DFT results

[r2SCAN+SOC] Sc6PtSe5 (C2/m), neutral point defect V_Se (site 1 of 3), 36-atom simulation cell: density of states within about 0.4 eV of the Fermi energy = 0.491 states/eV per atom
[SCAN+rVV10] Mg2ZrRh (C2/m): density of states within about 0.4 eV of the Fermi energy = 0.516 states/eV per atom
[PBEsol] MnIr3 (P-6m2), point defect Mo_Mn, 1 in every 9 substituted: density of states within about 0.4 eV of the Fermi energy = 0.921 states/eV per atom
[OFR2] V2CoOs (P4/mmm): density of states within about 0.4 eV of the Fermi energy = 0.822 states/eV per atom, spin polarisation near the Fermi level = 40.91 %, maximum atom-resolved spin moment = 1.391 μ_B
[HSE06] Pd5In2Ge (Pbam), point defect Zn_In, 1 in every 8 substituted: density of states within about 0.4 eV of the Fermi energy = 0.288 states/eV per atom
[r2SCAN] UNi2P2 (I4/mmm), neutral point defect V_Ni, 25-atom simulation cell: density of states within about 0.4 eV of the Fermi energy = 0.736 states/eV per atom, spin polarisation near the Fermi level = 42.88 %, M_tot per cell = 12.53 μ_B, maximum atom-resolved spin moment = 2.171 μ_B
[HSE06] TaV5 (P2/m) (remark: doubtful: it relaxed to a cell whose proportions differ from the given one's by over 8%): density of states within about 0.4 eV of the Fermi energy = 1.094 states/eV per atom
[PBEsol] Ca3Mg8La (R3m): density of states within about 0.4 eV of the Fermi energy = 0.752 states/eV per atom
[r2SCAN+SOC] TaW3Mo8 (Immm): density of states within about 0.4 eV of the Fermi energy = 0.488 states/eV per atom
[GAM] InAuNiSn (P3m1), neutral point defect Sn_i, 36-atom simulation cell: density of states within about 0.4 eV of the Fermi energy = 0.440 states/eV per atom
[HSE06] La6PtSe5 (C2/m): density of states within about 0.4 eV of the Fermi energy = 0.462 states/eV per atom
[OFR2] Sr4Pd5Zn3 (P-6m2), point defect Hg_Zn (site 2 of 2), 1 in every 9 substituted: density of states within about 0.4 eV of the Fermi energy = 0.385 states/eV per atom